Calculated properties

r2SCAN ΔSCF on r2SCAN+rVV10 geometries predicts that a surface Ir atom (bonded to 9 Ir, and to Si of the adsorbate; 0.1 Å above the adsorbate-free surface's top heavy atom) beside reacted SiMe3Cl (split into C3H9Si (on Ir) and Cl (on Ir)) on bare Ir(111) (coverage 0.98 per nm²) (remark: its lab check passed, but had no case like this; other products may be lower) has a core-level Ir 4f7/2 binding energy (from the Fermi level, calibrated to one measured line) of 60.37 eV, a core-level Ir 4f7/2 binding-energy shift (relative to the substrate's own line) of -0.44 eV, an initial-state part of the Ir 4f7/2 shift (relative to the substrate's own line) of -0.60 eV and a final-state (screening) part of the Ir 4f7/2 shift (relative to the substrate's own line) of 0.16 eV.

CCSD(T)//ωB97X-D3(BJ) predicts that the gas-phase ion-pair formation e⁻ + SbH2(OEt) → SbH2⁻ + OEt⁺ (rearranged) + e⁻ (remark: not checked against measurements) has a thermochemical threshold energy at 0 K of 7.79 eV.

a mean-field microkinetic model on r2SCAN+rVV10//rev-vdW-DF2 (worse than guessing on published processes) gives thermal ALD of CuAl2 on Al-terminated θ-CuAl2(001) from [Cu(iPr-amd)]2, then Al(C2H5)3 (doses: 10 Pa for 2 s then 100 Pa for 10 s, with 5 s purges, iPr-amd: N,N'-diisopropylacetamidinate) (remark: this model missed its lab check; the precursor already loosens a ligand as it lands; the model has no sink for the precursor's carbon, so any that stays limits growth; saturation is unsure, as dense layers rebuild the surface; no growth of CuAl2, with solid AlN favoured; that may be false, as this functional puts deposition too far uphill) a net Al growth per cycle (100 °C) of 0.00 atoms/nm² and a net Cu growth per cycle (100 °C) of 0.00 atoms/nm².

PBEsol on rescaled r2SCAN geometries gives an unsupported Ø 0.95 nm nanowire with [110] axial orientation, made of TaAs (I41md) (modeled as a periodic Ta10As10 cell of 20 atoms) (remark: partly reconstructed from the ideal cut) a density of states at the Fermi level (broadened, with the Fermi level inside its gap) of 0.431 states/(eV atom).